Calculated properties

compound	symmetry	functional	spectral reflectance R(λ) at 450 nm [%]	spectral reflectance R(λ) at 550 nm [%]	spectral reflectance R(λ) at 633 nm [%]	spectral reflectance R(λ) at 650 nm [%]
IrY₆Si₂	P6̄2m, no. 189	r²SCAN	42	39	40	41
Sc5GeTe5	C2/m	r²SCAN+rVV10	39	39	38	37
Ca2ZnN	Cmcm	r²SCAN	38	43	45	44
La3Zn4Sn2	C2/m	r²SCAN	44	51	51	51
ordered LaPd₂As₀.₅P₁.₅	P4̄m2, no. 115	r²SCAN	43	44	41	42
Rh2AuSn	Fm-3m	r²SCAN	46	51	58	59
InAuY₂	Amm2, no. 38	r²SCAN	38	54	58	58
Bi₂AuSm	P4/nmm, no. 129	r²SCAN+rVV10	63	65	64	64